At the DFT (r2SCAN) level, W2N3 (space group Cm) shows an elastic stiffness constant C46 of -4.0 GPa.
At the DFT (r2SCAN) level, monoclinic dilithium sulfate shows an elastic stiffness constant C46 of -4.3 GPa.
According to DFT (r2SCAN), TiFeNiGa (space group #216) has an elastic stiffness constant C11 of 246 GPa, an elastic stiffness constant C12 of 129 GPa and an elastic stiffness constant C44 of 114 GPa.
According to DFT (r2SCAN), Zr3MoMn8 (space group #1) has an elastic stiffness constant C11 of 182 GPa, an elastic stiffness constant C12 of 39.3 GPa, an elastic stiffness constant C13 of 39.5 GPa, an elastic stiffness constant C22 of 196 GPa, an elastic stiffness constant C23 of 33.3 GPa and an elastic stiffness constant C33 of 194 GPa.
According to r2SCAN+rVV10, Ba2LaAlS5 (space group Cmc21) has an elastic stiffness constant C44 of 18.6 GPa, an elastic stiffness constant C55 of 36.3 GPa and an elastic stiffness constant C66 of 27.5 GPa.
According to DFT (r2SCAN), Ca2HfO4 (space group #55) has an elastic stiffness constant C44 of 91.6 GPa, an elastic stiffness constant C55 of 51.2 GPa and an elastic stiffness constant C66 of 81.5 GPa.
At the DFT (r2SCAN) level, NbMo5 (space group #12) shows an elastic stiffness constant C44 of 157 GPa, an elastic stiffness constant C55 of 94.0 GPa, an elastic stiffness constant C66 of 93.0 GPa, an elastic stiffness constant C15 of -0.9 GPa, an elastic stiffness constant C25 of 0.2 GPa and an elastic stiffness constant C35 of -1.0 GPa.
According to DFT (r2SCAN), Cu8Zn (space group #139) has an elastic stiffness constant C11 of 255 GPa, an elastic stiffness constant C12 of 77.3 GPa, an elastic stiffness constant C13 of 139 GPa, an elastic stiffness constant C33 of 193 GPa, an elastic stiffness constant C44 of 87.4 GPa and an elastic stiffness constant C66 of 26.6 GPa.
At the DFT (r2SCAN) level, Nb2W8Mo (space group C2/m) shows an elastic stiffness constant C44 of 119 GPa, an elastic stiffness constant C55 of 128 GPa, an elastic stiffness constant C66 of 120 GPa, an elastic stiffness constant C15 of -10.0 GPa, an elastic stiffness constant C25 of -0.8 GPa and an elastic stiffness constant C35 of 12.0 GPa.
According to DFT (r2SCAN), InGa2AlS6 (space group #15) has an elastic stiffness constant C11 of 118 GPa, an elastic stiffness constant C12 of 44.9 GPa, an elastic stiffness constant C13 of 50.1 GPa, an elastic stiffness constant C22 of 128 GPa, an elastic stiffness constant C23 of 57.7 GPa and an elastic stiffness constant C33 of 135 GPa.
At the r2SCAN+rVV10 level, Y6GeTe5 (space group #12) shows an elastic stiffness constant C11 of 110 GPa, an elastic stiffness constant C12 of 36.4 GPa, an elastic stiffness constant C13 of 49.7 GPa, an elastic stiffness constant C22 of 109 GPa, an elastic stiffness constant C23 of 50.3 GPa and an elastic stiffness constant C33 of 95.0 GPa.
At the DFT (r2SCAN) level, Ti5Rh6In (space group #10) shows an elastic stiffness constant C46 of 12.9 GPa.